Simulation summary

When trigonal ordered PbZnSe0.5S0.5Te (space group P3m1, no. 156) is calculated with GLLB-SC, the directionally averaged hole effective mass (harmonic mean) is 0.532 m0.
We ran revPBE on rhombohedral ScBi2GaO6 (space group R3, no. 146) (uniaxial [0001] strain of -1%) and found that its calculated smallest valence-to-conduction band gap at the same k-point is 3.187 eV.